Task: estimate the GGA-PBEsol result for GaIn2Sc3N6 (No. 164) (remark: doubtful).
Answer: hole mass (harmonic mean over directions) 0.618 m_e

Q: What does r²SCAN give for Zn4MgS3Se2 (No. 160) (uniaxial strain ε = +3.6% along [1-100])?
A: The calculated band gap is 2.0 eV.